first transition state in the aqueous oxidation of the Ge-Ge bond of Ge(OH)3-GeH3 (a cluster model of germanium) by H2O2 with NH3, 3 further explicit waters, etchant at 1 mol/L, its parts already together, multistep oxidation; at this point: Ge-O forms and H transfer
functional: B3LYP-D4/C-PCM
r(Ge–Ge_leaving): 2.432 Å
magnitude of the imaginary wavenumber: 682 1/cm
Ge-O distance (forming bond): 2.764 Å
attack angle relative to the bond to the leaving group: 74 °

second transition state in the aqueous oxidation of the Ge-Ge bond of Ge(GeH3)2(OH)-GeH3 (a cluster model of germanium) by peracetic acid with HF, 3 further explicit waters, etchant at 1 mol/L, its parts already together, multistep oxidation; at this point: 2 Ge-O bonds form, Ge-Ge breaks and O-O breaks
functional: B3LYP-D4/C-PCM
r(Ge–Ge_leaving): 2.570 Å
magnitude of the imaginary wavenumber: 507 1/cm
Ge-O distance (forming bond): 3.126 Å
attack angle relative to the bond to the leaving group: 94 °

second intermediate in the aqueous cleavage of the Ge-Ge bond of Ge(GeH3)2(OH)-GeH3 (a cluster model of germanium) by HF with H3O⁺, 3 further explicit waters, etchant at 1 mol/L, its parts already together, associative path; at this point: with the bond broken and a new group on the center
functional: B3LYP-D4/C-PCM
r(Ge–Ge_leaving): 4.387 Å
germanium–fluorine distance in the new bond: 1.811 Å
angle between the newly formed bond and the leaving-group bond: 114 °

the second transition state in the aqueous cleavage of the Ge-Ge bond of GeH2(GeH3)-GeH3 (a cluster model of germanium) by HF2⁻, no further explicit waters, etchant at 1 mol/L, direct path with no adduct; at this point: H transfer
functional: B3LYP-D4/C-PCM
r(Ge–Ge_leaving): 3.845 Å
magnitude of the imaginary wavenumber: 1077 1/cm